First-principles data

CaAl2Te4 (I422), (100) surface, 16.0 Å film; DFT-PBEsol; electron affinity: 3.98 eV
Bi₂O₂BrI (P4mm), 2D sheet, layer count 2; HSEsol (remark: doubtful); electron affinity: 4.98 eV
RbICl (P1̄), (100) slab, 4.6 Å thick; DFT-PBEsol; electron affinity: 3.41 eV
TiNiGe, thin film exposing the (110) face, ~8 Å thick, indexed on the ordered crystal's axes; DFT-PBEsol; electron affinity: 4.11 eV
EuTiO₃Cl, thin film exposing the (100) face, thickness ~9 Å, Se replacing the outermost O atoms; DFT-HSE06; electron affinity: 6.07 eV
CrSCl (Pmmn), 2D sheet, layer count 2; LDA+U; electron affinity: 6.10 eV
Zn4SSe3 (P3m1), (11-20) surface, 3.9 Å film; DFT-PBEsol; electron affinity: 3.22 eV
HfZrS₄, point defect V_Zr⁰ in a sheet, supercell of 24 atoms; sX-LDA; electron affinity: 5.37 eV